| compound | symmetry | theory | energy relative to the P63mc phase [meV/atom] |
|---|---|---|---|
| 3C-silicon carbide | F$\bar{4}$3m, #216 | DFT (r2SCAN) | -0.11 |